Simulation summary

1. CH<sub>3</sub>CO(ads) → CH<sub>3</sub>(ads) + CO(ads) on Ru(10-11): r²SCAN+rVV10//rev-vdW-DF2 (remark: the same calculation in rev-vdW-DF2 missed its lab check) activation barrier from the adsorbed reactant 1.02 eV